DFT results

Ba3Ag4Sn2(010) surface in C2/m, monoclinic, 7.2 Å thick layer / DFT (PBEsol) / surface energy σ 0.70 J m-2
CsHO(100) surface in Pnma, orthorhombic, 4.4 Å thick layer / HSE06 hybrid DFT / calculated band gap 3.82 eV
RbKNaReO4 in I-4, tetragonal / SCAN+rVV10 / ΔH_f -1.81 eV atom⁻¹
AgCu2, (11-20) film, about 8 Å thick ({211} on the underlying cubic axes), with Pt for the outermost Ag / HSE06 hybrid DFT (remark: doubtful) / WF 4.64 eV
BaAuZn2Ga in I4mm, tetragonal, neutral Ga interstitial, supercell size: 25 atoms / DFT (PBEsol) / DOS within ~0.4 eV of E_F 0.434 states/eV per atom
Ti4Mo in P21/m / vdW-DF-cx / DOS within ~0.2 eV of E_F 1.351 states/eV per atom
CsBr3 in R-3m, (11-20) surface, 9.6 Å film / DFT-LDA / ionisation energy 6.35 eV
CaZn2GaSi(100) surface in I-4m2, tetragonal, 4.0 Å thick layer / HSEsol / WF 4.32 eV
FeAs2O in Pmc21, orthorhombic, neutral O vacancy, relative to the pure elements, supercell of 32 atoms / r2SCAN+rVV10 / defect formation enthalpy ΔH_f 3.58 eV
MgAl2GeO6 in C2/c, monoclinic / HISS / CBM effective mass 0.47 mₑ
Ti2RuSi2(100) surface in P4/mbm, tetragonal, 12.3 Å thick layer / DFT-LDA / DOS within ~0.2 eV of E_F 0.712 states/eV per atom
Rb2GeCl4Br2 in I4/mmm, tetragonal, Te on the Cl site, 1 out of 16 / PET-OMat-S (machine-learned potential) / ΔE_sub 2.75 eV
ordered Ta1.5Nb0.5Mn, (110)-oriented slab, thickness ≈ 9 Å, indexed as {110} in the underlying cubic cell, Co substituted for the outermost Mn / DFT (PBEsol) / WF 4.42 eV
K3Mn2O8 in R-3m, rhombohedral, neutral O vacancy (5-fold site), supercell size: 26 atoms / HSE06 hybrid DFT / DOS within ~0.4 eV of E_F 0.119 states/eV per atom / near-E_F spin polarization 100 % / total magnetic moment per cell 4 Bohr magnetons / maximum site-projected spin moment 1.480 Bohr magnetons
Cr3Au5 in Cmmm, orthorhombic / DFT (PBEsol) (remark: not the ground state; doubtful: it relaxed to a cell whose proportions differ from the given one's by over 8%) / ΔH_f 0.25 eV atom⁻¹
CoAs2O6(11-20) surface in P-31m, trigonal, 7.2 Å thick layer / DFT (PBEsol) (remark: not the ground state) / calculated band gap 0.20 eV
Zr8N2O3 in C2/m, monoclinic / MACE-MPA-0 (machine-learned potential) / lowest zone-centre optic mode frequency (negative when imaginary) 109.9 cm-1
PdAu9Ag2 in P4/mmm, tetragonal, neutral Ag vacancy, supercell size: 24 atoms / HSE06 hybrid DFT / DOS within ~0.4 eV of E_F 0.252 states/eV per atom
Cd6SSe5 in P31m, (10-10) surface, 6.4 Å film / DFT (PBEsol) / E_vac − E_CBM 4.08 eV
Ni3Ge2 in R-3m / SevenNet-l3i5 (machine-learned potential) (remark: without LO-TO splitting) / highest Γ-point phonon frequency 333 cm-1
BaSr2RhO5(100) surface in Immm, orthorhombic, 5.7 Å thick layer / HSE06 hybrid DFT (remark: doubtful: it includes the strain energy of another functional's geometry) / surface energy σ 1.10 J m-2
fluorite cerium(IV) oxide, C on the O site, doped with 6.25% carbon / HSEsol (remark: doubtful) / calculated widest gap in the density of states around E_F 0.987 eV; vs expt.: undoped CeO2 (Fm-3m): band gap = 3.19 eV
Zn4SnPbGe2As8 in C2 / HSE06 hybrid DFT / calculated band gap 0.62 eV
In3GaAl2N6 in C2, monoclinic / r2SCAN meta-GGA / ΔH_f -0.65 eV atom⁻¹